Computed values

Crystal  Symmetry  System  Method  Remark  Result
ZnGa2Se4  P-42m  Se vacancy, in the growth that favours it most  r²SCAN with HSE06 band edges  further charges may be stable  formation energy ΔEf with the Fermi level at the center of the bandgap 1.95 eV
titanium iron platinum antimonide Ti₂FePtSb₂  I4̄2d, tetragonal  oxygen on the antimony site, in the growth that favours it most  r²SCAN with HSE06 band edges  -  defect formation energy at the valence band maximum (q = +1) 4.53 eV; defect formation energy at the valence band maximum (q = 0) 5.25 eV; defect formation energy at the valence band maximum (q = -1) 6.11 eV; defect formation energy at the valence band maximum (q = -3) 7.73 eV
β-cadmium diphosphide  P4₃2₁2, tetragonal  sulfur on the phosphorus site, site 8b at 0.02 0.02 0.63  HSE06  further charges may be stable  ε(+/-) − Ev 1.58 eV; Ec − ε(+/-) 0.56 eV
wurtzite AlN  P63mc  C on N's site next to Li on Al's site  PBE0  C_N–Li_Al(+3) can rearrange into a lower defect; C_N–Li_Al(+2) has rearranged away from the named sites; C_N–Li_Al can rearrange into a lower defect  ε(3+/2+) − Ev 1.55 eV
zinc blende indium phosphide  -  carbon on the phosphorus site neighboring beryllium on the indium site  HSE06  shallow levels aren't counted  minimum stable charge -2 e
barium zirconate  I4/mcm, tetragonal  aluminum on the zirconium site  r²SCAN with HSE06 band edges  further charges may be stable  ZPL position for electron capture by a center of charge 0 3.77 eV; relaxation energy E_rel (electron capture, initial charge 0) 1.18 eV; mean energy of the phonons coupled to electron capture by a center of charge 0 51 meV; Huang–Rhys factor (lower bound) for electron capture in the 0 charge state 23.0; classical CC-diagram barrier to nonradiative electron trapping by a defect of charge 0 1.43 eV; luminescence peak if a centre of charge 0 captures an electron radiatively 2.59 eV
ferroelectric orthorhombic hafnium oxide  -  palladium interstitial defect  HSE06  further charges may be stable  ZPL position for electron capture by a center of charge +1 3.16 eV; relaxation energy E_rel (electron capture, initial charge +1) 1.42 eV; mean energy of the phonons coupled to electron capture by a center of charge +1 59 meV; classical CC-diagram barrier to nonradiative electron trapping by a defect of charge +1 0.53 eV; luminescence peak if a centre of charge +1 captures an electron radiatively 1.74 eV; emission linewidth at 300 K for electron capture by the +1 charge state 0.76 eV
magnesium cadmium telluride MgCdTe₂  I4̄2d, tetragonal  vacant cadmium site, in the growth that favours it most  r²SCAN+rVV10 with HSE06 band edges  -  defect formation energy at the valence band maximum (q = +4) 2.43 eV; defect formation energy at the valence band maximum (q = +3) 1.75 eV; defect formation energy at the valence band maximum (q = +2) 1.56 eV; defect formation energy at the valence band maximum (q = +1) 2.22 eV; defect formation energy at the valence band maximum (q = 0) 2.48 eV; defect formation energy at the valence band maximum (q = -1) 2.65 eV
indium tin telluride In₂SnTe  I4̄2d, tetragonal  (110) face, top layer In, then SnTe  r²SCAN+rVV10  -  outward relaxation of surface In atoms relative to the slab center -0.62 Å
O₄Sc₂Zn spinel  -  vacant oxygen site  r²SCAN with HSE06 band edges  further charges may be stable  number of unpaired electrons per defect of charge +2 0.00; number of unpaired electrons per defect of charge +1 1; number of unpaired electrons per defect of charge 0 0.00
(101) AlBCu₂Se₄ surface  I4̄, tetragonal  top layer Cu, then Se, from the bulk band edges  r2SCAN  -  ionization potential 5.07 eV
Mo2C  Pbcn  dilute W solute  r2SCAN  it replaces Mo  solution enthalpy at the solid solubility limit 0.12 eV; ΔV 0.0 Å³ per solute atom